Task: estimate the PBE result for Cs6CdP2Te in R-3m.
Answer: ΔHf -0.56 eV per atom